Simulation summary

With TASK, we obtain for an O vacancy near the interface of orthorhombic Hf0.5Zr0.5O2(100) on amorphous Al2O3 (site in the amorphous Al2O3 film, 0.1 Å off interface 2, bonds to 2 aluminum, 1 hafnium and 1 zirconium) (remark: one site in one model; the same calculation in HSE06 missed its lab check) a (0/-1) charge transition level above the VBM of orthorhombic Hf0.5Zr0.5O2 of 4.68 eV.
Calculations on a V_O–2H complex near the o-Hf0.5Zr0.5O2(100)/a-SiO2 interface (within orthorhombic-phase Hf0.5Zr0.5O2 at a distance of 5.9 Å from interface 1) with DFT (r2SCAN) (remark: one site in one model; the same calculation in HSE06 missed its lab check) yield a (+2/0) charge transition level above the VBM of orthorhombic Hf0.5Zr0.5O2 of 2.60 eV and a (0/-1) charge transition level above the VBM of orthorhombic Hf0.5Zr0.5O2 of 4.07 eV.